Calculated properties

At the r²SCAN+rVV10 level, Pd_4/1T-PtSe2 (monolayer) (lowest-energy flat-lying configuration) shows a min. d(Pd–Pd), intracluster of 2.76 Å, a d_min(Se_surf) of 2.40 Å, a Q_Bader of the cluster of 0.20 e, a net Hirshfeld spin moment of the cluster of 0.0 μ_B and an adhesion energy from a single-point free-cluster reference at the supported geometry (positive if bound) of 6.54 eV.
At the r²SCAN+rVV10 level, Pd4 on S-deficient monolayer MoS2 (freestanding, one S vacancy per 16 top S sites) (energetically preferred 3D or upright adsorption geometry) shows a min. d(Pd–Pd), intracluster of 2.57 Å, a d_min(S_surf) of 2.34 Å, a Q_Bader of the cluster of 0.16 e, a net Hirshfeld spin moment of the cluster of 1.6 μ_B and an adhesion energy from a single-point free-cluster reference at the supported geometry (positive if bound) of 5.31 eV.